First-principles data

AlEt3 adsorbed on β-Si3N4(0001) with 6.0 F and 6.0 NH per nm², associative (non-dissociative) adsorption at 0.67 nm⁻² | RPBE-D3//r2SCAN+rVV10 (remark: not checked against measurements; counts from the monomer, though the vapour can be largely dimers; at best metastable, as a reacted form is lower in r2SCAN+rVV10) | electronic adsorption energy ΔE_ads, exothermic negative -0.70 eV
P42/nmc-phase Hf0.5Zr0.5O2 whose cation sites are 6.25% Ga and whose anion sites are 3.12% F, stress-free, Hf15Zr15Ga2O62F2 SQS supercell, one configuration | PBEsol (remark: the same calculation in r2SCAN+rVV10 missed its lab check) | energy relative to the polar orthorhombic Pca2_1 phase 29.0 meV per formula unit
bare Ru(0001), reaction HfCl4 → HfCl3* + Cl* at a full inhibitor layer of butanethiol (bound by BuSH → C4H9S* + ½ H2; 5.7 per nm²), 1.57 nm² cell, gas at 10 Pa | transition-state theory on optB88-vdW//r2SCAN+rVV10 (remark: not checked against measurements; from a constrained structure, not a true saddle; the inhibitors move aside, over an unknown barrier; the top may be a constrained point on the way into the layer; with estimated vibrations) | Arrhenius E_a of the reaction from the adsorbed state at 250 °C 2.29 eV | common logarithm of the forward reaction rate coefficient (per second, from the adsorbed state) at 250 °C -10.0 | decadic logarithm of the reverse reaction rate constant, k in s⁻¹, at 250 °C 5.4 | base-10 logarithm of the per-site forward rate in s⁻¹ at 250 °C, assuming no reverse reaction -18.9
amorphous Ta2O5 surface bearing 4.7 OH groups per nm², (ethylcyclopentadienyl)(pyrrolyl)ruthenium adsorbed, A = 1.27 nm² per cell | transition-state theory on rev-vdW-DF2//r2SCAN+rVV10 (remark: not checked against measurements; one patch of a glass that a learned potential made; the slab has a lower form) | Arrhenius E_a for molecular desorption at 250 °C 1.64 eV | log10(k_des/s⁻¹) for molecular desorption at 150 °C -0.9 | log10(k_des/s⁻¹) for molecular desorption at 250 °C 2.9 | log10(k_des/s⁻¹) for molecular desorption at 350 °C 5.4 | log10(k_des/s⁻¹) for molecular desorption at 450 °C 7.2
amorphous SiO2 surface bearing 4.1 OH groups per nm², reaction O-H* + Ru(EtCp)(dmpd) → O-Ru(EtCp)* + Hdmpd (Ru(EtCp)(dmpd) = (2,4-dimethylpentadienyl)(ethylcyclopentadienyl)ruthenium) at a full inhibitor layer of bis(dimethylamino)dimethylsilane (bound by SiMe2(NMe2)2 + H* → SiC4H12N* + C2H7N; 2.1 per nm²), less one molecule per cell,, A = 1.45 nm² per cell | r2SCAN+rVV10 (remark: not checked against measurements; from a constrained structure, not a true saddle; one patch of a glass that a learned potential made; the reference layer relaxed to a lower form; the slab has a lower form) | transition-state energy relative to the separated reactants 0.36 eV | transition-state energy relative to the adsorbed state 1.23 eV | E_TS(inhibited) − E_TS(uninhibited), each at its best site 0.92 eV
P + P system (two neutral atoms in free space), lowest state found, impact parameter b = 0, vs. E_cm | scalar-relativistic PBE0 (remark: not checked against measurements) | r_min at 1 eV 1.484 Å | r_min at 3 eV 1.439 Å | r_min at 10 eV 1.330 Å | r_min at 30 eV 1.157 Å | r_min at 100 eV 0.878 Å | r_min at 300 eV 0.626 Å
cubic AlAs, Al-site Ge, defect charge +1, carrier-phonon scattering not included | PBEsol (partly with r2SCAN force constants) + T-matrix and Boltzmann transport (remark: the same calculation in r2SCAN missed its lab check on dopants that give free carriers; the defect's scattering is probably a little low) | phonon thermal conductivity at 300 K and a defect density of 1 × 10¹⁷ cm⁻³ 70.5 W/mK | lattice thermal conductivity κ_L (300 K, 1e18 defects/cm³) 70.1 W/mK | lattice thermal conductivity κ_l (300 K, 1e19 defects/cm³) 66.8 W/mK | lattice thermal conductivity at 300 K for a defect concentration of 1 × 10²⁰ cm⁻³ 48.8 W/mK | 300 K lattice thermal conductivity at a defect density of 1E21 cm-3 21.3 W/mK
rock salt AlN with Ca on 12.5% of the cation sites and Ti on 12.5% of the cation sites, stress-free, one quasi-random Al36Ca6Ti6N48 cell | r2SCAN+rVV10 | effective coordination of Al atoms 5.7 | average length of bonds to Al 2.051 Å | effective coordination of Ti atoms 5.7 | average length of bonds to Ti 2.067 Å | effective coordination of Ca atoms 5.9 | average length of bonds to Ca 2.240 Å
an isolated pair of neutral P and Ar atoms, lowest electronic state found, relative to the separate atoms | scalar-relativistic r2SCAN (remark: not checked against measurements) | interaction potential at an internuclear distance of 0.15 Å 9680.5 eV | interaction potential at an internuclear distance of 0.2 Å 5570.9 eV | interaction potential at an internuclear distance of 0.25 Å 3512.3 eV | interaction potential at an internuclear distance of 0.3 Å 2400.5 eV | interaction potential at an internuclear distance of 0.35 Å 1740.9 eV | interaction potential at an internuclear distance of 0.4 Å 1243.4 eV
gaseous SnFCl2⁻, singlet, anion of: dichlorofluorotin | ωB97X-D3(BJ) | harmonic frequency 1 of 6 (lowest to highest) 101 1/cm | harmonic frequency 2 of 6 (lowest to highest) 138 1/cm | harmonic frequency 3 of 6 (lowest to highest) 156 1/cm | harmonic frequency 4 of 6 (lowest to highest) 277 1/cm | harmonic frequency 5 of 6 (lowest to highest) 298 1/cm | harmonic frequency 6 of 6 (lowest to highest) 516 1/cm
reaction 3 Ni(CH2CHCH2)2(g) + H2(g) + SiH4(g) → Ni3Si(s) + 6 CH3CHCH2(g) | ωB97M-V with measured sublimation enthalpies and rev-vdW-DF2's formation energy of the solid (remark: this method missed its lab check) | change in enthalpy on reaction, ΔH, at 298 K -8.88 eV
bare TiN(100) surface versus an amorphous SiO2 surface with 4.1 OH per nm², initial uptake of TiCl4 after the inhibitor acetic acid (100 Pa; a layer with a one-molecule gap in each cell wherever it stays), gas-phase precursor at a pressure of 10 Pa | transition-state theory on r2SCAN+rVV10 (no better than guessing on published processes) (remark: this method missed its lab check on sticking probabilities; first steps on ideal surfaces, not a film's selectivity; one patch of a glass that a learned potential made; the slab has a lower form; this approach missed its lab check on selectivity; uptake on TiN(100) is rough) | log10 of the uptake rate on TiN(100) over that on SiO2 at 150 °C 4.6
reaction ScCp3(g) + 3 Al(CH3)3(g) → Al3Sc(s) + 24/5 CpH(g) + 33/5 H2(g) | ωB97M(2) with measured sublimation enthalpies and rev-vdW-DF2's formation energy of the solid (remark: the same calculation in ωB97M-V missed its lab check) | change in enthalpy on reaction, ΔH, at 298 K 6.37 eV
aqueous ligand substitution [PtCl3(H2O)]⁻ + Cl⁻ → [PtCl4]²⁻ + H2O | ωB97M-V/C-PCM//B3LYP-D4 with no outer waters (remark: the same calculation in ωB97M-V/SMD missed its lab check) | decadic logarithm of the complexation constant at 25 °C 5.4
Si at the Σ3 symmetric tilt boundary with (112) boundary plane and [1-10] tilt axis in fcc Ir, 1 solute atom per 0.72 nm² | RPBE (remark: the same calculation in r2SCAN missed its lab check) | minimum segregation energy over all sites, relative to a substitutional site in bulk Ir (negative if bound) -0.48 eV
otherwise H-terminated Si(110), reaction AsH3(g) → AsH2* + H* (dissociative adsorption) at two bonded surface atoms (bare Ge and bare Ge), A = 1.25 nm² per surface cell | r2SCAN+rVV10 (remark: not checked against measurements) | reactant adsorption energy (negative if bound) -0.68 eV | overall reaction energy, from the separated reactants to the product -1.91 eV
gaseous Pd(CO)2, name: dicarbonylpalladium | ωB97X-D3(BJ) | net Hirshfeld charge on the Pd atom 0.17 e | Hirshfeld partial charge on each coordinated CO -0.09 e
NiAl [Pm-3m], free-standing 0.61 nm diameter [110] nanowire, 10 atoms per repeat, as Al5Ni5, 300 K, current along the wire | RPBE on rescaled r2SCAN geometries (remark: not checked against measurements; functionals differ widely on its moments; its moments gain little, and may vanish with more k-points) | ballistic electrical conductance for a chemical potential shift of -0.2 eV 3.66 G₀ | ballistic electrical conductance for a chemical potential shift of -0.1 eV 3.65 G₀ | ballistic electrical conductance for a chemical potential shift of +0.1 eV 4.61 G₀ | ballistic electrical conductance for a chemical potential shift of +0.2 eV 4.04 G₀
atomic Cl adsorbed on bare C54-TiSi2(001), adsorbate surface density 0.64 × 10¹⁸ m⁻² | optB88-vdW (remark: the clean slab may have lower forms; the thin slab distorts; the surface is metastable, as it has a lower form; a bond of the surface opens) | shortest bond length between an Cl atom of the adsorbate and an Ti atom of the surface 2.48 Å
zinc blende Ga0.75Sc0.25N with Al on 33.3% of the cation sites, stress-free, one quasi-random Ga20Al16Sc12N48 cell | r2SCAN+rVV10 | mean Bader net atomic charge on aluminum 2.49 e | mean Bader net atomic charge on scandium 1.88 e | mean Bader net atomic charge on gallium 1.62 e | mean Bader net atomic charge on nitrogen -1.97 e
wurtzite GaN [P63mc], Al on Ga's site next to a vacancy of Ga, charge -2, spin 1/2, about C1 symmetry, nucleus: N with 4 Ga at 1.95 to 1.97 Å, 2.97 Å from the atom with the most spin | PBEsol on HSE06 geometries | isotropic hyperfine parameter A_iso of ¹⁴N 3.68 MHz | ¹⁴N anisotropic hyperfine constant b (A∥ = a + 2b) 1.91 MHz | ¹⁴N quadrupole coupling constant e²qQ/h -0.12 MHz | Voronoi spin population of the atom 0.036 electrons
CH3 on a Si(100)-(2×1) slab whose dimers each hold one OH and one H, with all OH on the same side of the row, associative (non-dissociative) adsorption at 0.85 nm⁻² | r2SCAN+rVV10 (remark: a self-trapped state could be lower; the gap nearly closes, so it's sensitive to the cell and method; at best metastable, as a reacted form is lower in r2SCAN+rVV10; a bond of the surface opens) | shortest bond length between an C atom of the adsorbate and an Si atom of the surface 1.87 Å | maximum adsorption-induced C–H bond length change 0.016 Å
zinc blende AlN with Sc on 50% of the cation sites, stress-free, one quasi-random Al24Sc24N48 cell | r2SCAN+rVV10 | effective coordination of Al atoms 4.0 | average length of bonds to Al 1.920 Å | effective coordination of Sc atoms 4.0 | average length of bonds to Sc 2.081 Å | effective coordination of N atoms 3.8 | average length of bonds to N 1.983 Å
intermetallic TiAl [P4/mmm], P at a vacancy trap on the Al sublattice, P adjacent to 8 Ti and 4 Al | r2SCAN+rVV10 on rescaled r2SCAN geometries (remark: not checked against measurements; run without spin, though r2SCAN would give the crystal moments) | binding energy of interstitial phosphorus to the vacancy excluding ZPE (positive for attraction) 4.63 eV | P–vacancy binding energy (relative to interstitial P, positive for attraction, with r2SCAN ZPE correction) 4.68 eV